Calculated properties

[DFT-LDA] ecandrewsite (O3TiZn): direction-averaged hole mass m_h (harmonic mean) = 1.404 mₑ